Computed values

We ran PBEsol on Sc₂BiSe (112̄0) (R3m, no. 160) (film thickness 7.8 Å) and found that its density of states within about 0.2 eV of the Fermi energy is 0.542 states/eV per atom.
We ran HSE06 on Mg₄YAg (001) (Pmma, no. 51) (film thickness 7.6 Å) and found that its density of states within about 0.2 eV of the Fermi energy is 0.683 states/eV per atom.
When NiCuAl (010) (Cmcm, no. 63) (film thickness 5.9 Å) is calculated with HSE06 (remark: doubtful), the density of states within about 0.2 eV of the Fermi energy is 0.330 states/eV per atom.
We ran HSE06 on WCo₃Al₂ (110) (P4/mmm, no. 123) (film thickness 3.9 Å) and found that its density of states within about 0.2 eV of the Fermi energy is 0.361 states/eV per atom, its spin polarization near the Fermi level is -1.40 % and its maximum site-projected spin moment is 1.745 μ_B.
When the (100) surface of W5Ag3 (Immm) (5.0 Å film) is calculated with PBEsol (remark: doubtful: the cell's symmetry or starting geometry may have kept it from a lower structure), the density of states within about 0.2 eV of the Fermi energy is 1.053 states/eV per atom.
When CaPt₂GeSi (P4/nmm, no. 129) is calculated with PBEsol, the density of states within about 0.2 eV of the Fermi energy is 0.453 states/eV per atom.
We ran BEEF-vdW on YRh₂Zn₄ (100) (P4₂/mnm, no. 136) (film thickness 3.7 Å) and found that its density of states within about 0.2 eV of the Fermi energy is 0.376 states/eV per atom.
When a film with its surfaces parallel to the (111) planes of K₂TcCl₆ (around 11 Å in thickness) is calculated with PBEsol, the density of states within about 0.2 eV of the Fermi energy is 1.304 states/eV per atom.
We ran HSEsol on YbRu₂Si₂ (100) (I4/mmm, no. 139) (film thickness 8.3 Å) and found that its density of states within about 0.2 eV of the Fermi energy is 0.315 states/eV per atom.
We ran PBEsol on Pt₄AgZn₅ (101) (P4/mmm, no. 123) (film thickness 8.4 Å) and found that its density of states within about 0.2 eV of the Fermi energy is 0.331 states/eV per atom.
We ran mBEEF on Ti₂FePt (110) (P4/mmm, no. 123) (film thickness 4.0 Å) and found that its density of states within about 0.2 eV of the Fermi energy is 0.782 states/eV per atom.
When EuCdSn (P6₃mc, no. 186) is calculated with HISS (remark: doubtful), the density of states within about 0.2 eV of the Fermi energy is 0.070 states/eV per atom.
When a film with its surfaces parallel to the (112̄0) planes of BaPdAgZn (~9 Å thick, outermost Ag replaced by Au) is calculated with r²SCAN, the density of states within about 0.2 eV of the Fermi energy is 0.336 states/eV per atom.
We ran r2SCAN+SOC on the (010) surface of V3Mo (Cmcm) (16.8 Å film) and found that its density of states within about 0.2 eV of the Fermi energy is 1.307 states/eV per atom.
When the (110) surface of ZrNiCuAl (F-43m) (6.5 Å film) is calculated with r2SCAN+rVV10, the density of states within about 0.2 eV of the Fermi energy is 0.631 states/eV per atom.
We ran LDA on Au₆Ag₅Cu (001) (Immm, no. 71) (film thickness 12.1 Å) (remark: doubtful) and found that its density of states within about 0.2 eV of the Fermi energy is 0.314 states/eV per atom.
When Mn₂CoZn (110) (F4̄3m, no. 216) (film thickness 4.0 Å) is calculated with PBEsol+SOC (remark: doubtful), the density of states within about 0.2 eV of the Fermi energy is 0.789 states/eV per atom.
When O3-NaTiS₂ (112̄0) (film thickness 10.4 Å) is calculated with r²SCAN, the density of states within about 0.2 eV of the Fermi energy is 0.474 states/eV per atom.
When a film with its surfaces parallel to the (100) planes of ScPd₂Cu (~10 Å thick ({110} of the parent tetragonal lattice), outermost Cu replaced by Mn) is calculated with PBEsol, the density of states within about 0.2 eV of the Fermi energy is 0.616 states/eV per atom, the spin polarization near the Fermi level is -20.11 % and the maximum site-projected spin moment is 4.178 μ_B.
We ran HISS+SOC on the (010) surface of Mo2C (Pnnm) (5.2 Å film) and found that its density of states within about 0.2 eV of the Fermi energy is 0.607 states/eV per atom.
When CoAsS (010) (Pmn2₁, no. 31) (film thickness 4.5 Å) is calculated with vdW-DF2, the density of states within about 0.2 eV of the Fermi energy is 0.583 states/eV per atom.
When Hf₂PSe (112̄0) (R3m, no. 160) (film thickness 3.6 Å) is calculated with vdW-DF3-opt2 (remark: doubtful), the density of states within about 0.2 eV of the Fermi energy is 0.523 states/eV per atom.
When BaMgAu₂Ga (100) (I4̄m2, no. 119) (film thickness 8.9 Å) is calculated with vdW-DF-C09 (remark: doubtful), the density of states within about 0.2 eV of the Fermi energy is 0.460 states/eV per atom.
We ran optPBE-vdW on La₆IrCo (R3̄, no. 148) and found that its density of states within about 0.2 eV of the Fermi energy is 1.111 states/eV per atom.